crystal, space group, case, experiment, theory, remark, theoretical band gap [eV]
Ge2SiN4, Pm, -, -, HSE06@PBE, -, 4.40
Mg3ZnS4, C2/m, -1.2% (010) biaxial strain, -, HSE06@PBE, -, 2.74
MnFe2CoNi8, C2/m, -, -, PBEsol, -, 0.00
CdHg5Te6, C2, -, -, PBE, -, 0.58
RuFeTe4, P2/m, +1% uniaxial strain along [010], -, HSE06, -, 1.07
GeSi9C2, Pm, "+2% [100] uniaxial strain, lateral dimensions fixed", -, PBE+D3, -, 0.00
CrMoN2, Pnnm, -, -, LDA, doubtful, 0.00
Sn2SSe, R-3m, on the lattice of Ge2SSe, -, r2SCAN, -, 0.00
MgZnSe2, Cm, -, -, PBE+D3, -, 1.72
IrNiGeSi, Pmc21, -, -, r2SCAN, -, 0.00
Ga3NO3, R-3m, "+2% uniaxial strain along [11-20], other dimensions held", -, HSE06@PBE, -, 2.83
NbOCl3, P42/mnm, at 1.5 GPa, -, LDA, -, 2.29
CdTiO2Te, P4/mmm, -, -, LDA, -, 0.00
barium fluorohydride (BaHF), F-43m, -, -, HSE06, -, 4.97
Li4ClI3, Cm, P = 0.5 GPa, -, mBJ, -, 5.99
MnPTe3, -, nanosheet, -, HSE06, -, 0.00
indium(II) telluride (InTe), -, "nanosheet, cell parameters taken from InSe", -, PBE0@PBE, -, 2.51
Ag2TaNbO6, R3, +1.5% (0001) biaxial strain, -, HSE06, -, 3.38
Pb2HfTiO6, Fm-3m, "(001) plane strained biaxially by +2.25%, remaining dimensions unchanged", -, r2SCAN, -, 2.69
calcium carbonate (CaCO3), Pnma, +0.8% (001) biaxial strain, -, LDA, -, 4.71
Ca2BiNbO6, Pmm2, -, -, HSE06@PBE, -, 2.59
zinc blende aluminum monophosphide, F-43m, +2% (111) biaxial strain, "unstrained AlP (F-43m): band gap 2.45 eV (300 K, indirect)", vdW-DF2, -, 1.90
GaAlPAs, R3m, -0.5% (11-20) biaxial strain, -, HSE06@PBE, -, 1.89
ZnO, F-43m, -, band gap 3.27 eV (zinc blende), GW (G0W0@PBE), -, 1.97